Crystal, Symmetry, Method, Formation energy [eV atom⁻¹]
Ce1 Rh3, Pm-3m, HSEsol, -0.73
L10 PtHg, -, MS2, -0.05